Calculated properties

Within r2SCAN+rVV10 with HSE06 band edges, the Pb₂ZrTiO₆(110) [I4mm] [perovskite (100)]/PbZrO₃(001) [Pbam] heterojunction is found to have an Ev(Pb₂ZrTiO₆) - Ev(PbZrO₃) of 0.104 eV.

Within r2SCAN+rVV10 with HSE06 band edges, C2/c Lu2SiO5(20-1) on Fm-3m Mg2Si(110), fit 2 is found to have an Ev(Lu₂SiO₅) - Ev(Mg₂Si) of -4.22 eV and an Ec(Lu₂SiO₅) - Ec(Mg₂Si) of 1.76 eV.

R-3m RbDyO2(10-14) on Cmcm Ta3N5(001) was studied in r2SCAN+rVV10 with HSE06 band edges (remark: 4f levels left out), where its Ev(RbDyO₂) - Ev(Ta₃N₅) equals -1.96 eV and its Ec(RbDyO₂) - Ec(Ta₃N₅) equals 0.844 eV.

Within r2SCAN+rVV10 with HSE06 band edges, the CuAlSe₂(101) [I4̄2d]/BaSnO₃(110) [Pm3̄m] heterojunction is found to have an Ev(CuAlSe₂) - Ev(BaSnO₃) of 2.54 eV and an Ec(CuAlSe₂) - Ec(BaSnO₃) of 2.26 eV.

the BiCuS₂(001) [Pnma]/Ag₂GeS₃(010) [Cmc2₁] heterojunction was studied in r2SCAN+rVV10 with HSE06 band edges, where its Ev(BiCuS₂) - Ev(Ag₂GeS₃) equals -0.267 eV and its Ec(BiCuS₂) - Ec(Ag₂GeS₃) equals -0.686 eV.

Within r2SCAN+rVV10 with HSE06 band edges, R-3 CaPdF6(11-20) on Pm-3m BaSnO3(100) is found to have an Ev(CaPdF₆) - Ev(BaSnO₃) of -2.34 eV and an Ec(CaPdF₆) - Ec(BaSnO₃) of -0.490 eV.

Within r2SCAN+rVV10 with HSE06 band edges, the LaOF(100) [P4/nmm]/VFeSb(110) [F4̄3m] heterojunction is found to have an Ev(LaOF) - Ev(VFeSb) of -3.33 eV and an Ec(LaOF) - Ec(VFeSb) of 1.62 eV.

the BN(111)B [F4̄3m]/Al₄CO₄(110) [Cmc2₁] heterojunction was studied in r2SCAN+rVV10 with HSE06 band edges, where its Ev(BN) - Ev(Al₄CO₄) equals 0.536 eV and its Ec(BN) - Ec(Al₄CO₄) equals 1.12 eV.

the NbFeSb(100) [F4̄3m]/Ga₂O₃(100) [C2/m] heterojunction was studied in r2SCAN+rVV10 with HSE06 band edges, where its Ev(NbFeSb) - Ev(Ga₂O₃) equals 3.07 eV and its Ec(NbFeSb) - Ec(Ga₂O₃) equals 0.155 eV.

the PbSe(100) [Fm3̄m]/TiO₂(100) [P4₂/mnm] heterojunction was studied in r2SCAN+rVV10 with HSE06 band edges, where its Ev(PbSe) - Ev(TiO₂) equals 3.08 eV and its Ec(PbSe) - Ec(TiO₂) equals 0.0153 eV.

the Ca₃BiN(100) [Pm3̄m]/BaNiO₃(112̄0) [P6₃/mmc] heterojunction was studied in r2SCAN+rVV10 with HSE06 band edges, where its Ev(Ca₃BiN) - Ev(BaNiO₃) equals 3.07 eV and its Ec(Ca₃BiN) - Ec(BaNiO₃) equals 0.577 eV.

Within r2SCAN+rVV10 with HSE06 band edges, the TcP₃(100) [Pnma]/6H SiC(101̄0) heterojunction is found to have an Ev(TcP₃) - Ev(SiC) of 0.956 eV and an Ec(TcP₃) - Ec(SiC) of -1.01 eV.

the Ag₂SO₄(001) [Fddd]/HfSe₂(0001) [P3̄m1] heterojunction was studied in r2SCAN+rVV10 with HSE06 band edges, where its Ev(Ag₂SO₄) - Ev(HfSe₂) equals -0.788 eV and its Ec(Ag₂SO₄) - Ec(HfSe₂) equals 1.38 eV.

the XeF₃(010) [P2₁/c]/HfS₂(0001) [P3̄m1] heterojunction was studied in r2SCAN+rVV10 with HSE06 band edges, where its Ev(XeF₃) - Ev(HfS₂) equals -2.14 eV and its Ec(XeF₃) - Ec(HfS₂) equals 0.241 eV.

Within r2SCAN+rVV10 with HSE06 band edges, the AlN(101̄0) [P6₃mc]/PbI₂(0001) [P6₃mc] [4H polytype] heterojunction is found to have an Ev(AlN) - Ev(PbI₂) of 0.187 eV and an Ec(AlN) - Ec(PbI₂) of 3.63 eV.

the Bi₂OS₂(001) [P4/nmm]/BaTiO₃(100) [P4mm] heterojunction was studied in r2SCAN+rVV10 with HSE06 band edges, where its Ev(Bi₂OS₂) - Ev(BaTiO₃) equals 1.87 eV and its Ec(Bi₂OS₂) - Ec(BaTiO₃) equals -0.478 eV.

Within r2SCAN+rVV10 with HSE06 band edges, the In₄Sn₃O₁₂(011̄) [P1̄]/Hf₂N₂S(0001) [P3̄m1] heterojunction is found to have an Ev(In₄Sn₃O₁₂) - Ev(Hf₂N₂S) of -2.11 eV and an Ec(In₄Sn₃O₁₂) - Ec(Hf₂N₂S) of -1.08 eV.

the Ba₂Bi₂O₅(100) [P2₁/c]/GeSe(100) [Pnma] heterojunction was studied in r2SCAN+rVV10 with HSE06 band edges, where its Ev(Ba₂Bi₂O₅) - Ev(GeSe) equals -2.23 eV and its Ec(Ba₂Bi₂O₅) - Ec(GeSe) equals -0.831 eV.

Within r2SCAN+rVV10 with HSE06 band edges, the PdSe(001) [P4₂/mbc]/Si(100) [Fd3̄m] heterojunction, fit 2 is found to have an Ev(PdSe) - Ev(Si) of -0.103 eV and an Ec(PdSe) - Ec(Si) of -0.311 eV.

Within r2SCAN+rVV10 with HSE06 band edges, the PrScO₃(100) [Pnma]/SrTiO₃(110) [Pm3̄m] heterojunction (remark: 4f levels left out) is found to have an Ev(PrScO₃) - Ev(SrTiO₃) of -0.292 eV and an Ec(PrScO₃) - Ec(SrTiO₃) of 2.44 eV.

F-43m GaAs(110) on Fm-3m LuN(100) was studied in r2SCAN+rVV10 with HSE06 band edges, where its Ev(GaAs) - Ev(LuN) equals -0.815 eV and its Ec(GaAs) - Ec(LuN) equals -0.573 eV.

the SrCl₂(111) [Fm3̄m]/RbLaO₂(0001) [R3̄m] heterojunction was studied in r2SCAN+rVV10 with HSE06 band edges, where its Ev(SrCl₂) - Ev(RbLaO₂) equals -5.51 eV and its Ec(SrCl₂) - Ec(RbLaO₂) equals -3.61 eV.

Within r2SCAN+rVV10 with HSE06 band edges, the CaMg₂Bi₂(0001) [P3̄m1]/CaAgP(101̄0) [P6̄2m] heterojunction is found to have an Ev(CaMg₂Bi₂) - Ev(CaAgP) of 0.166 eV and an Ec(CaMg₂Bi₂) - Ec(CaAgP) of 0.594 eV.

Within r2SCAN+rVV10 with HSE06 band edges, the PrN(100) [Fm3̄m]/Mg₄Ta₂O₉(0001) [P3̄c1] heterojunction (remark: 4f levels left out) is found to have an Ev(PrN) - Ev(Mg₄Ta₂O₉) of 4.09 eV and an Ec(PrN) - Ec(Mg₄Ta₂O₉) of -1.38 eV.

Within r2SCAN+rVV10 with HSE06 band edges, the Ge₄As₂Te₇(0001) [R3̄m]/PbS(111) [Fm3̄m] heterojunction is found to have an Ev(Ge₄As₂Te₇) - Ev(PbS) of -0.178 eV.

the BN(110) [F4̄3m]/LaAlO₃(110) [Pm3̄m] heterojunction was studied in r2SCAN+rVV10 with HSE06 band edges, where its Ev(BN) - Ev(LaAlO₃) equals 1.62 eV and its Ec(BN) - Ec(LaAlO₃) equals 2.54 eV.

Within r2SCAN+rVV10 with HSE06 band edges, the Si(111) [Fd3̄m]/BiI₃(0001) [R3̄] heterojunction is found to have an Ev(Si) - Ev(BiI₃) of 0.699 eV and an Ec(Si) - Ec(BiI₃) of -0.187 eV.

Within r2SCAN+rVV10 with HSE06 band edges, P-3m1 HfS2(0001) on R-3m Bi2Se3(0001) is found to have an Ev(HfS₂) - Ev(Bi₂Se₃) of -0.861 eV.

Within r2SCAN+rVV10 with HSE06 band edges, the Rb₂HgO₂(001) [I4/mmm]/Ag₃PO₄(100) [P4̄3n] heterojunction is found to have an Ev(Rb₂HgO₂) - Ev(Ag₃PO₄) of 0.463 eV and an Ec(Rb₂HgO₂) - Ec(Ag₃PO₄) of 2.09 eV.

the SrSi₆N₈(010) [Imm2]/Li₂Te(111) [Fm3̄m] heterojunction was studied in r2SCAN+rVV10 with HSE06 band edges, where its Ev(SrSi₆N₈) - Ev(Li₂Te) equals 0.792 eV and its Ec(SrSi₆N₈) - Ec(Li₂Te) equals 2.31 eV.

the CaBr₂(100) [Pnnm]/InP(110) [F4̄3m] heterojunction, fit 3 was studied in r2SCAN+rVV10 with HSE06 band edges, where its Ev(CaBr₂) - Ev(InP) equals -2.03 eV and its Ec(CaBr₂) - Ec(InP) equals 2.47 eV.

the YVO₄(100) [I4₁/amd]/LuVO₄(100) [I4₁/amd] heterojunction was studied in r2SCAN+rVV10 with HSE06 band edges, where its Ev(YVO₄) - Ev(LuVO₄) equals -0.263 eV and its Ec(YVO₄) - Ec(LuVO₄) equals -0.230 eV.